DFT results

Calculations on ordered Ta0.75Nb0.25W0.5Mo0.5 in I4mm, #107 with WC (remark: doubtful: it includes the strain energy of another functional's geometry) yield a ΔE_mix vs. P4/mmm Ta2WMo and P4/mmm Nb2WMo of -0.687 meV per atom. With WC, we obtain for TaNb3W2Mo2 in I4mm (remark: doubtful: it includes the strain energy of another functional's geometry) a ΔE_mix vs. P4/mmm Ta2WMo and P4/mmm Nb2WMo of -0.743 meV per atom.